{"formula": "Al2TeSe2", "sg": "Cmc21", "xc": "optB88-vdW", "ρ_calc [g/cm3]": 4.36, "signed distance to the hull of all other phases (positive above) [meV per atom]": 62}
{"formula": "ThVN3", "sg": "C2/c", "xc": "r2SCAN", "ρ_calc [g/cm3]": 7.40, "signed distance to the hull of all other phases (positive above) [meV per atom]": -47, "E_coh per atom [eV atom⁻¹]": 6.50}
{"formula": "Cd2GaAsS2", "sg": "Pmn21", "xc": "r2SCAN+rVV10", "ρ_calc [g/cm3]": 4.98, "signed distance to the hull of all other phases (positive above) [meV per atom]": 10, "E_coh per atom [eV atom⁻¹]": 3.14}
{"formula": "MgZnTe3", "sg": "Pnma", "xc": "r2SCAN+rVV10", "ρ_calc [g/cm3]": 5.47, "signed distance to the hull of all other phases (positive above) [meV per atom]": 41, "E_coh per atom [eV atom⁻¹]": 2.80}
{"formula": "LiSrAl3", "sg": "I-4m2", "xc": "LDA", "ρ_calc [g/cm3]": 2.72, "signed distance to the hull of all other phases (positive above) [meV per atom]": 57, "electronic density of states at the Fermi level N(EF) [per eV per atom]": 0.38}
{"formula": "Pd5Ga2O8", "sg": "C2/m", "xc": "r2SCAN", "ρ_calc [g/cm3]": 7.15, "signed distance to the hull of all other phases (positive above) [meV per atom]": 54, "E_coh per atom [eV atom⁻¹]": 4.27}
{"formula": "LuBi", "sg": "P-6m2", "xc": "r2SCAN", "ρ_calc [g/cm3]": 10.32, "signed distance to the hull of all other phases (positive above) [meV per atom]": 253, "electronic density of states at the Fermi level N(EF) [per eV per atom]": 0.08}
{"formula": "Sc3N2", "sg": "P-3m1", "xc": "r2SCAN+D4", "ρ_calc [g/cm3]": 3.86, "signed distance to the hull of all other phases (positive above) [meV per atom]": 18, "electronic density of states at the Fermi level N(EF) [per eV per atom]": 0.32}